DFT results

MgMn2Pt3 [P4/mmm] / r2SCAN / quadrupole coupling size (Mn) 17.5 MHz / highest NQR line (Mn) 5.24 MHz